DFT results

[HSE06 ΔSCF on r2SCAN+rVV10 geometries] amorphous HfO2 with 6.7 OH per nm², surface O atom (bonded to H and Hf, and to Si of the adsorbate; 1.3 Å below the adsorbate-free surface's top heavy atom) beside intact adsorbed SiH2, coverage 0.84 per nm² (remark: its lab check passed, but had no case like this; one small patch, and a learned potential made the glass; at best metastable, as a reacted form is lower; a bond of the surface opens): EB(O 1s) (adsorbate-free surface E_vac = 0, calibrated to one experimental line) = 537.01 eV, O 1s relative binding energy (substrate line set to zero) = 2.66 eV
[PBEsol ΔSCF on r2SCAN+rVV10 geometries] (101)-oriented α-cristobalite SiO2 with a single-silanol surface concentration of 4.9 × 10¹⁴ cm⁻², O atom (in CH3O3Zn; bonded to 2 O) of the adsorbed product of the step O-ZnMe* + O3 → O-Zn(OOOMe)* (earlier: ZnMe2 binds at O-H and loses Me as CH4), coverage 0.61 per nm² (remark: its lab check passed, but had no case like this; the product may have lower forms; less sure, as electrons probably drifted into a level that the hole pulls down): EB(O 1s) (adsorbate-free surface E_vac = 0, calibrated to one experimental line) = 540.53 eV, O 1s relative binding energy (substrate line set to zero) = 2.59 eV